Computed values

entrance complex for the Zn(C2H4)(C2H5) + H2O abstraction channel of the gas-phase Zn(C2H5)2 + OH reaction, total electron spin 1/2; r2SCAN-D4//ωB97X-D3(BJ) (remark: not checked against measurements); enthalpy minus the summed enthalpies of the isolated reactants, all at 298 K: -189.3 kJ/mol
m-HfO2, Cu incorporated on the Hf sublattice, ground-state configuration in each charge state; DD-r2SCAN (remark: not checked against measurements); E(−3/−2) - E_VBM: 5.05 eV; ∂(ε(-2/-3) − E_VBM)/∂P: 40 meV/GPa; pressure derivative of the (-2/-3) level depth below the conduction-band minimum: -32 meV/GPa
amorphous Ga2O3 (a-Ga2O3), O atom (neighbours Ga at 1.87 Å (which has 4 O), Ga at 1.92 Å (4 O), Ga at 2.07 Å (5 O); 2.29 Å from the defect) at an O vacancy (charge +1; the missing O was bonded to 3 Ga; nearest metals Ga at 1.7 Å, Ga at 2.0 Å, Ga at 2.3 Å, Ga at 3.1 Å and Ga at 3.2 Å); HSE06 on r2SCAN geometries (remark: not checked against measurements; a learned potential made the glass; this form is never the stable one in HSE06); ¹⁷O isotropic hfcc: -68.6 MHz; ¹⁷O hyperfine coupling Axx (smallest-magnitude principal value): -61.9 MHz; intermediate-magnitude principal value of the ¹⁷O hyperfine tensor: -62.1 MHz; ¹⁷O hyperfine principal value (largest in magnitude): -82.0 MHz
the reaction Al(Me-amd)I* → Al(Me-amd)* + I* on Al/Ni-terminated NiAl(110), Me-amd: N,N'-dimethylacetamidinate; harmonic transition-state theory on r2SCAN+rVV10//rev-vdW-DF2 (remark: the same calculation in rev-vdW-DF2 missed its lab check on barriers; the saddle has no imaginary mode on a rigid slab); log10(kf/s⁻¹) at 200 °C: 12.4; log10(kf/s⁻¹) at 300 °C: 12.6; log10(kf/s⁻¹) at 400 °C: 12.7; log10(k_rev/s⁻¹) at 300 °C, per site at unit coverages: 10.0
appearance of I⁺ from gaseous CBr2I under electron impact (co-products: CBr2 + 2 e⁻); B2GP-PLYP-D3(BJ)//ωB97X-D3(BJ) (remark: not checked against measurements); minimum energy thermochemically required for the reaction at 0 K: 12.08 eV
InGaZnO4 in a low-density amorphous state at 5.24 g/cm³, Zn atom (bonded to 4 O at 1.94 to 2.18 Å), non-defective cell, melt-quench realization 8; r2SCAN (remark: such values missed their lab check; a learned potential made the glass); ⁶⁷Zn NQCC (C_Q): 33.5 MHz; asymmetry parameter η of the electric field gradient tensor: 0.20
monoanion [CrCl(OH)3(H2O)2]⁻ in water solution, spin-3/2 octahedral complex; B3LYP-D4/C-PCM with no outer waters; maximum harmonic vibrational wavenumber: 3815 cm^-1
Zn-Hf co-doped wurtzite Al0.75Sc0.25N with 8.33% Zn and 8.33% Hf on the cation sites, no applied stress, one SQS realization with cell contents Al28Sc12Hf4Zn4N48; r2SCAN+rVV10 (remark: not checked against measurements); a-axis lattice constant: 3.283 angstrom; c-axis lattice parameter: 5.015 angstrom
the reaction O3* → O2* + O* on Rh(111) precovered with 6.0 Cl per nm², 1.01 nm² cell; harmonic transition-state theory on optB88-vdW//rev-vdW-DF2 (remark: the same calculation in rev-vdW-DF2 missed its lab check on clean surfaces' barriers; an adsorbed state may be short-lived; it may split as it lands; the saddle has no imaginary mode on a rigid slab; the saddle is mainly another motion than the bond's breaking); log10(kf/s⁻¹) at 200 °C: 11.5; log10(kf/s⁻¹) at 300 °C: 11.7; log10(kf/s⁻¹) at 400 °C: 11.8
gas-phase dissociative electron attachment e⁻ + BuPO3H2 → CH3CH2CH2CH2P(O)OH + OH⁻, parent molecule: butylphosphonic acid; ωB97M-V//ωB97X-D3(BJ) (remark: not checked against measurements); minimum energy thermochemically required for the reaction at 0 K: 3.41 eV
the gas-phase dissociative electron attachment e⁻ + Ru(allyl)(CO)3 → Ru(CO)3 + allyl⁻; B2GP-PLYP-D3(BJ)//ωB97X-D3(BJ) (remark: not checked against measurements); minimum energy thermochemically required for the reaction at 0 K: 2.20 eV
initially bare Ru(0001), after adsorbing 11.9 N per nm², reaction 1/2 N2(g) → N(surface), 0.76 nm² cell; rev-vdW-DF2//r2SCAN+rVV10 (remark: r2SCAN+rVV10 missed its lab check; a rebuilt layer, which a real surface needn't reach); average reaction energy from zero to this coverage: -0.29 eV; mean energy change of the reaction on going from 7.9 nm⁻² to this coverage: 0.48 eV
wurtzite GaN alloyed with B at 4.17% of the cation sites, (0001) film, +1% biaxial strain, Ga46B2N48 SQS cell, homogeneous polarization switching via the h-BN-like structure; PBEsol; ½ΔP on switching, c-axis component: 132.4 μC/cm2
amorphous indium gallium zinc oxide with an atomic ratio of In:Ga:Zn = 2:1:1, O atom (bonded to 2 In and 2 Zn; 3.06 Å from the defect) at an O vacancy (charge 0; the missing O was bonded to 1 In, 1 Ga and 1 Zn; nearest metals Ga at 1.5 Å, In at 1.7 Å, Zn at 2.0 Å, Ga at 3.1 Å and Zn at 3.5 Å); HSE06 on r2SCAN geometries (remark: such values missed their lab check; a learned potential made the glass); ¹⁷O quadrupolar coupling constant C_Q: -1.75 MHz
reaction NH2OH + Zr(OH)3(OZr(OH)3) → Zr(OH)3(ONH2) + Zr(OH)4 in aqueous solution, 1 M in pure H2O, no dissociation, no explicit solvent waters; r2SCAN-D4/SMD//B3LYP-D4 (remark: checked against only a few measurements); free-energy change ΔG from reactants to products at 25 °C: -16.1 kJ/mol
cyclo[CH2CH2CHCHCH] adsorbed on Ir(111); rev-vdW-DF2; net atoms-in-molecules (AIM) charge of the adsorbate: -0.13 e; work function shift on adsorption at 1 adsorbate per 1.03 nm²: -0.77 eV; highest harmonic vibrational frequency of the adsorbate: 2982 cm^-1
As DB (AsGaIn back-bonded) near Al2O3/In0.5Ga0.5As(001) with As termination, 1.4 Å into the In0.5Ga0.5As from interface 2, the lower As-terminated (001) face of In0.5Ga0.5As against Al2O3, total charge 0, reaction: among the atoms of As• + H2O, a step that breaks O-H and forms As-H; LC-ωPBE (remark: one path at one site in one model; a more direct path may be much lower; not checked against measurements); transition-state energy relative to the isolated neutral dangling bond and gas-phase H2O: -0.59 eV
uncovered, distorted (100) face of TaN in its cubic phase, Si atom (bonded to N and 3 C; one of 2 alike) of intact adsorbed SiMe3(NHSiMe3), adsorbate coverage of 0.65 per nm²; r2SCAN on r2SCAN+rVV10 geometries (remark: the thin slab distorts; the surface is metastable, as it has a lower form; at best metastable, as a reacted form is lower); ground-state QTAIM charge of Si: 2.85 e
initially bare wurtzite ZnO(10-10) with 4.5 × 10¹⁴ O cm⁻² each replaced by 2 Cl, 1.34 nm² supercell; rev-vdW-DF2//r2SCAN+rVV10 (remark: a rebuilt layer, which a real surface needn't reach); shift of the vacuum level from the unmodified surface, relative to the potential deep in the slab: 0.61 eV
β-Si3N4(0001) terminated with 6.0 NH2 and 6.0 NH groups per nm², reaction N-H* + N-HfCl3* → (N)2HfCl2* + HCl (later ligand exchange; following N-H* + HfCl4 → N-HfCl3* + HCl; the grafted Hf is bonded to one N and three NH2 of the surface), 1.50 nm² supercell; HSE06-D3(BJ)//r2SCAN+rVV10 (remark: r2SCAN+rVV10 missed its lab check on barriers); forward reaction barrier, Ea,fwd: 1.25 eV; reverse reaction barrier relative to the adsorbed product state: 0.10 eV; Ea,overall incl. desorption (largest energy increase from any state to a later one): 1.57 eV
clean (110) facet of W, reaction HfCl4 → HfCl3* + Cl*, surface cell area 1.13 nm²; RPBE//r2SCAN+rVV10 (remark: not checked against measurements; other bonds change too); reaction energy to the adsorbed products, relative to the separated reactants: -0.66 eV
the gas-phase dissociation Ga(allyl) → Ga + allyl; PBE0-D3(BJ)//ωB97X-D3(BJ) (remark: not checked against measurements); bond dissociation energy D_0: 2.24 eV
free pair of neutral chromium and osmium atoms, unrestricted formalism, lowest electronic state obtained; scalar-relativistic r2SCAN; net number of unpaired spins at a separation of 0.7 Å: 2; net number of unpaired spins at a separation of 0.8 Å: 2; net number of unpaired spins at a separation of 0.9 Å: 2; net number of unpaired spins at a separation of 1 Å: 2; net number of unpaired spins at a separation of 1.1 Å: 2; net number of unpaired spins at a separation of 1.2 Å: 2
Al(CH3CH(CH3)O)(N(CH3)2) adsorbed on Al-terminated γ-TiAl(110); rev-vdW-DF2 (remark: this method missed its lab check); formation energy referenced to solid Al and gas-phase CH4, H2O, NH3 and H2: 0.80 eV
RhNbP (space group Pnma), after r2SCAN structural relaxation, unit cell with b < a < c; PBEsol; ballistic conductance per unit area across the (111) plane: 0.487 ×10¹⁵ S/m²
rhombohedral InGaZnO4 (R3m) with Ti substituting for 25% of the Ga (3.1×10²¹ dopants per cm³), non-SOC calculation, crystal with distinct Ga and Zn layers, ordered array of charge-neutral dopants, undoped lattice constants from r2SCAN; r2SCAN (remark: not checked against measurements; the band is ill-defined, so it's taken as rigid; dopant states pin the Fermi level, so the carrier count is an estimate); electron Fermi energy referenced to the conduction band edge: 1.442 eV
wurtzite GaN, defect pair of a Ga vacancy and B incorporated on the Ga sublattice, total spin moment of 1 μB in the -2 charge state and 0 μB in the -3 charge state; r2SCAN (remark: such values missed their lab check); structural relaxation energy of the q = -2 state from the atomic positions of the q = -3 state: 0.36 eV; Huang–Rhys factor on the q = -2 potential energy surface, starting from the q = -3 structure: 6.9; effective phonon energy ħΩ in charge state -2, along the -2/-3 configuration coordinate: 40 meV; structural relaxation energy of the q = -3 state from the atomic positions of the q = -2 state: 0.62 eV; Huang–Rhys factor on the q = -3 potential energy surface, starting from the q = -2 structure: 12; effective phonon energy ħΩ in charge state -3, along the -2/-3 configuration coordinate: 47 meV
wurtzite AlN, N vacancy, charge 0, spin 1/2, about Cs symmetry, nucleus: N with 4 Al at 1.88 to 1.90 Å, 4.82 Å from the atom with the most spin, mean of 2 alike; r2SCAN on HSE06 geometries; ¹⁴N quadrupole coupling constant e²qQ/h: 0.19 MHz; spin-up minus spin-down electron count in the atom's Voronoi cell: 0.038 electrons
cubic AlAs, vanadium incorporated on the Al sublattice, charge q = 0, 2S = 2, n_def = 1×10²⁰ cm⁻³; PBEsol (partly with r2SCAN force constants) + T-matrix and Boltzmann transport (remark: the same calculation in r2SCAN missed its lab check; leaves out scattering by the defect's spin or reorientation); lattice thermal conductivity at 300 K with a boundary scattering length of 20 nm: 6.88 W/mK; lattice thermal conductivity at 300 K with a boundary scattering length of 100 nm: 15.2 W/mK; lattice thermal conductivity at 300 K with a boundary scattering length of 1000 nm: 29.8 W/mK
crystalline germanium (Fd-3m) with 6.8×10²⁰ cm⁻³ of thallium impurities occupying 1.56% of the lattice sites, periodically doped with neutral impurities, r2SCAN cell parameters from before doping, excluding SOC, CB edge read at the L point; TASK on r2SCAN geometries (remark: not checked against measurements); energy of the VBM above the Fermi level for the undoped host at the same hole concentration, assuming rigid bands: 0.361 eV; rigid-band DOS at EF of the host at the same p-type carrier concentration: 3.1e+21 per eV per cm³
WSi2(110)/N/WSi2(110) contact (C11b leads, 7.1 N atoms/nm²), stacking from bottom to top, close-packed rows parallel; r2SCAN + Landauer transport (remark: this method missed its lab check on sharp joins of pure metals; an idealized interface; sensitive to the cell, as the crystal has few channels; a lower structure may exist); area-specific resistance: 13.0 fΩ m²; mean probability of electron backscattering at the interface: 63.1 %; Landauer conductance per unit cross-sectional area: 0.04863 ×10¹⁵ S/m²
MoPt2-type Pt2W, r2SCAN-relaxed structure, a < b < c; r2SCAN; ballistic conductance per unit area across the (111) plane: 1.03 ×10¹⁵ S/m²